crystal	case	functional	remark	result
Ir(hfac)(CO)2* → Ir(CF3C(O)CC(CF3)O)(CO)2* + H* step on an iridium(111) surface precovered with 4.3 C2H5 per nm²	1.61 nm² cell, hfac: hexafluoroacetylacetonate	harmonic transition-state theory on r²SCAN+rVV10//rev-vdW-DF2	the same calculation in rev-vdW-DF2 missed its lab check on clean surfaces' barriers; the barrier may be too high, as the path starts above the reactants' lowest state; any barrier to entering the layer is left out; may be too fast, as any rise to the separated fragments isn't counted	log10 of the reaction probability per collision from the gas (300 °C, if the layer doesn't block it) 0.0
F–Si(100)(2×1) with one Si–F bond per dimer atom	O atom (in C5H2F6O2; bonded to H and C; donating an H bond to O) of reacted hexafluoroacetylacetone (enol) (inserted into a surface Si-Si bond), coverage 0.85 per nm²	r²SCAN ΔSCF on r²SCAN+rVV10 geometries	not checked against measurements; other products may be lower	core-level O 1s binding-energy shift (relative to O bonded to H and C in gaseous Hhfac) -1.16 eV; initial-state part of the O 1s shift (relative to O bonded to H and C in gaseous Hhfac) -0.04 eV; final-state (screening) part of the O 1s shift (relative to O bonded to H and C in gaseous Hhfac) -1.12 eV
4H-SiC	Ca_Si center, 4H polytype, charge 0, spin 1, on the quasi-cubic site of Si, about Cs symmetry, nucleus: C with 3 Si at 1.84 to 1.86 Å and 1 Ca at 2.24 Å, with the most spin, mean of 2 alike	HSE06 hybrid DFT	-	isotropic ¹³C hyperfine coupling a 30.9 MHz; axial ¹³C hyperfine coupling b (A∥ = a + 2b) 28.5 MHz; net spin on the atom (in its Voronoi cell) 0.603 electrons; net s spin on the atom (in its PAW sphere) 0.019 electrons; net p spin on the atom (in its PAW sphere) 0.321 electrons
gaseous RuH3	name: ruthenium trihydride	binary-encounter-Bethe (BEB) theory on G0W0 levels//ωB97X-D3(BJ)	not checked against measurements	peak total electron-impact ionization cross section 8.27 Å²; electron energy at the peak of the ionization cross section 68 eV